In5GaSb6 (space group P1), neutral Ga-on-Sb antisite (site 1 of 3), 36-atom cell, from the pure elements
functional: DFT-LDA
remark: doubtful: it includes the strain energy of another functional's geometry
formation energy: 1.28 eV

Nb14WRh (space group Cmmm), neutral Nb vacancy (site 2 of 6), 32-atom cell, from the pure elements
functional: GGA-PBEsol
formation energy: 3.03 eV

Pt7Ge (space group Fm-3m), neutral Ge vacancy, 32-atom cell, Pt-rich
functional: r2SCAN+rVV10
formation energy: 0.42 eV

cotunnite-type MnF2 (space group Pnma), neutral vacancy on the Mn sublattice, 24-atom cell, Mn-rich
functional: r2SCAN meta-GGA
remark: not the ground state; doubtful
formation energy: 4.11 eV

ZrIn6 (space group Fm-3m), neutral H interstitial, 28-atom cell, In-rich
functional: GGA-PBEsol
formation energy: 0.46 eV

La4IrPdTe2 (space group P2/m), neutral C interstitial, 32-atom cell, from the pure elements
functional: r2SCAN+SOC
remark: doubtful: it includes the strain energy of another functional's geometry
formation energy: 1.46 eV

InGa3As4 (space group Pmm2), neutral Cu interstitial, 32-atom cell, from the pure elements
functional: GGA-PBEsol
remark: doubtful: the cell, or its vacuum, may be too small for this result
formation energy: 1.75 eV

CaYPt4Sn2 (space group P-6m2), neutral Pt vacancy (next to 1 Ca, 4 Pt, 3 Sn and 3 Y), 32-atom cell, from the pure elements
functional: PET-OMat-S (machine-learned potential)
formation energy: 1.47 eV

La2ZrPd9 (space group P4/mmm), neutral La interstitial, 24-atom cell, from the pure elements
functional: SG4
formation energy: 5.32 eV

MgHf12In3 (space group P4/mmm), neutral In-on-Hf antisite (site 4 of 5), 32-atom cell, from the pure elements
functional: GGA-PBEsol
formation energy: -0.08 eV

Ti3NbGe5Si3 (space group P2), neutral Nb-on-Ge antisite (next to 8 Ge, 2 Nb, 1 Si and 3 Ti), 36-atom cell, from the pure elements
functional: revTPSS
remark: doubtful: it includes the strain energy of another functional's geometry
formation energy: 1.70 eV

Mg2CoH5 (space group P4/nmm), neutral vacancy on the H sublattice (site 2 of 2), 32-atom cell, from the pure elements
functional: GGA-PBEsol
formation energy: 1.15 eV